Simulation summary

Formula  System  Method  Remark  Result
gaseous [HfMe4]2  -  PBE0-D3(BJ)  -  total dipole moment 2.43 D; HOMO level -7.12 eV; theoretical frontier orbital energy gap 5.91 eV; zero-point vibrational energy 725.0 kJ mol⁻¹; standard molar entropy at 298 K 665 J/(mol K); harmonic vibrational frequency of the most intense IR band 1176 1/cm
gaseous RuH(OSi(NH2)3)(dmbd)(CO)2  dmbd: 2,3-dimethylbutadiene  ωB97X-D3(BJ)  -  magnitude of the dipole moment 3.51 D
gaseous CuC10H22N3, the monomer of Cu2(C10H22N3)2 (C10H22N3 has SMILES CC(C)N=C([N-]C(C)C)NC(C)C)  from the crystal with space group C2/c, 2 formula units per primitive cell  rev-vdW-DF2  -  dipole moment magnitude 1.36 D
gaseous AlMe2Cl(SMe2)  -  PBE0-D3(BJ)  -  total dipole moment 4.45 D; HOMO level -7.25 eV; theoretical frontier orbital energy gap 6.83 eV; zero-point vibrational energy 395.3 kJ mol⁻¹; standard molar entropy at 298 K 465 J/(mol K); harmonic vibrational frequency of the most intense IR band 686 1/cm
gaseous HfCl3(NEt2)  -  PBE0-D3(BJ)  -  total dipole moment 3.71 D; HOMO level -7.25 eV; theoretical frontier orbital energy gap 5.91 eV; zero-point vibrational energy 373.5 kJ mol⁻¹; standard molar entropy at 298 K 504 J/(mol K); harmonic vibrational frequency of the most intense IR band 3134 1/cm
single gas-phase pair of neutral Be and Ar atoms  lowest state identified, negative values mean the argon end is negative  scalar-relativistic r²SCAN  -  dipole moment at a separation of 0.7 Å 0.83 D; dipole moment at a separation of 0.8 Å 5.13 D; dipole moment at a separation of 0.9 Å 5.41 D; dipole moment at a separation of 1 Å 5.56 D; dipole moment at a separation of 1.1 Å 5.71 D; dipole moment at a separation of 1.2 Å 5.84 D
gaseous Cu(acac)2  name: bis(acetylacetonato)copper  ωB97M-V without VV10//ωB97X-D3(BJ)  -  permanent electric dipole moment 0.00 D
gaseous MoO2(OH)2  -  PBE0-D3(BJ)  -  total dipole moment 2.44 D; HOMO level -9.25 eV; theoretical frontier orbital energy gap 7.00 eV; zero-point vibrational energy 87.0 kJ mol⁻¹; standard molar entropy at 298 K 337 J/(mol K); harmonic vibrational frequency of the most intense IR band 3900 1/cm
an isolated pair of neutral Ga and Hg atoms  lowest electronic state found, positive if the Hg end is positive  scalar-relativistic r²SCAN  -  dipole moment at a separation of 2.4 Å 0.42 D; dipole moment at a separation of 2.6 Å 0.40 D
gaseous IrH2(EtCp)(CO)  -  ωB97X-D3(BJ)  -  magnitude of the dipole moment 3.47 D
single gas-phase pair of neutral Ge and Nb atoms  lowest state identified, negative values mean the niobium end is negative  scalar-relativistic r²SCAN  -  dipole moment at a separation of 2.2 Å 2.67 D
gaseous GaF3(NHMe2)  name: (dimethylamine)trifluorogallium  ωB97M-V without VV10//ωB97X-D3(BJ)  -  permanent electric dipole moment 6.77 D
gaseous HfF2(OH)2  name: difluorodihydroxohafnium  ωB97M-V without VV10//ωB97X-D3(BJ)  -  permanent electric dipole moment 3.36 D
gaseous GeMe3(StBu)  name: (tert-butanethiolato)trimethylgermane  ωB97M-V without VV10//ωB97X-D3(BJ)  -  permanent electric dipole moment 1.71 D
gaseous BiH2  -  PBE0-D3(BJ)  -  total dipole moment 0.89 D; HOMO level -6.08 eV; theoretical frontier orbital energy gap 3.09 eV; zero-point vibrational energy 26.5 kJ mol⁻¹; standard molar entropy at 298 K 243 J/(mol K); harmonic vibrational frequency of the most intense IR band 1827 1/cm
gaseous Ni(CO)3(OH2)  name: aquatricarbonylnickel  ωB97M-V without VV10//ωB97X-D3(BJ)  -  permanent electric dipole moment 3.61 D
gaseous Nb(SiH3)(CH3)2Cl2  -  ωB97X-D3(BJ)  -  magnitude of the dipole moment 0.69 D
gaseous HfCl(OH)3  name: chlorotrihydroxohafnium  ωB97M-V without VV10//ωB97X-D3(BJ)  -  permanent electric dipole moment 3.54 D
single gas-phase pair of neutral Xe and Pb atoms  lowest state identified, negative values mean the lead end is negative  scalar-relativistic r²SCAN  -  dipole moment at a separation of 1.5 Å -3.77 D; dipole moment at a separation of 1.6 Å -3.93 D; dipole moment at a separation of 1.8 Å -4.04 D; dipole moment at a separation of 2 Å -3.86 D; dipole moment at a separation of 2.2 Å -3.51 D; dipole moment at a separation of 2.4 Å -3.08 D
gaseous Sn(acnac)2  acnac: 4-methylamino-3-penten-2-onato  PBE0-D3(BJ)  -  total dipole moment 4.01 D; HOMO level -5.98 eV; theoretical frontier orbital energy gap 5.12 eV; zero-point vibrational energy 805.7 kJ mol⁻¹; standard molar entropy at 298 K 605 J/(mol K); harmonic vibrational frequency of the most intense IR band 1576 1/cm
gaseous Pd(CO)3  name: tricarbonylpalladium  ωB97M-V without VV10//ωB97X-D3(BJ)  -  permanent electric dipole moment 0.00 D
gaseous Ti(C5H12N3)2(C5H5)Cl (C5H12N3 has SMILES CN(C)C(=[N-])N(C)C)  from the crystal with space group P21/c, 4 formula units per primitive cell  rev-vdW-DF2  -  dipole moment magnitude 6.33 D; mean r(Ti–Cl) 2.336 Å; mean r(Ti–N) 1.848 Å; mean r(Ti–C) 2.412 Å
gaseous P(NiPr2)3  -  PBE0-D3(BJ)  -  total dipole moment 1.38 D; HOMO level -5.02 eV; theoretical frontier orbital energy gap 4.80 eV; zero-point vibrational energy 1547.2 kJ mol⁻¹; standard molar entropy at 298 K 741 J/(mol K); harmonic vibrational frequency of the most intense IR band 3050 1/cm
gaseous Hf(nBu)(NMe2)3  -  PBE0-D3(BJ)  -  total dipole moment 1.32 D; HOMO level -6.00 eV; theoretical frontier orbital energy gap 5.71 eV; zero-point vibrational energy 956.5 kJ mol⁻¹; standard molar entropy at 298 K 653 J/(mol K); harmonic vibrational frequency of the most intense IR band 2968 1/cm
single gas-phase pair of neutral P and Pt atoms  lowest state identified, negative values mean the platinum end is negative  scalar-relativistic r²SCAN  -  dipole moment at a separation of 1.2 Å -0.62 D; dipole moment at a separation of 1.3 Å -0.11 D; dipole moment at a separation of 1.4 Å 0.19 D; dipole moment at a separation of 1.5 Å 0.38 D; dipole moment at a separation of 1.6 Å 0.48 D; dipole moment at a separation of 1.8 Å 0.54 D
gaseous FeCp(SiH3)(CO)  name: carbonyl(cyclopentadienyl)(silyl)iron  ωB97M-V without VV10//ωB97X-D3(BJ)  -  permanent electric dipole moment 2.69 D
gaseous MgClI  -  PBE0-D3(BJ)  -  total dipole moment 0.52 D; HOMO level -7.90 eV; theoretical frontier orbital energy gap 6.03 eV; zero-point vibrational energy 5.8 kJ mol⁻¹; standard molar entropy at 298 K 294 J/(mol K); harmonic vibrational frequency of the most intense IR band 558 1/cm
gaseous Nb(acac)(OMe)3Cl  from the crystal with space group Pbca, 8 formula units per primitive cell  rev-vdW-DF2  -  dipole moment magnitude 4.23 D; mean r(Nb–Cl) 2.431 Å; mean r(Nb–O) 1.982 Å
gaseous PF4  name: phosphorus tetrafluoride  ωB97M-V without VV10//ωB97X-D3(BJ)  -  permanent electric dipole moment 0.55 D
gaseous Li(OH)  -  PBE0-D3(BJ)  -  total dipole moment 4.50 D; HOMO level -6.29 eV; theoretical frontier orbital energy gap 5.39 eV; zero-point vibrational energy 33.9 kJ mol⁻¹; standard molar entropy at 298 K 211 J/(mol K); harmonic vibrational frequency of the most intense IR band 326 1/cm
gaseous GeH2(NH2)  name: amidodihydridogermanium  ωB97M-V without VV10//ωB97X-D3(BJ)  -  permanent electric dipole moment 1.22 D
gaseous CoCl(CO)4  -  PBE0-D3(BJ)  a ground state's spin is unsure  total dipole moment 3.33 D; HOMO level -7.60 eV; theoretical frontier orbital energy gap 5.22 eV; zero-point vibrational energy 91.6 kJ mol⁻¹; standard molar entropy at 298 K 434 J/(mol K); harmonic vibrational frequency of the most intense IR band 2168 1/cm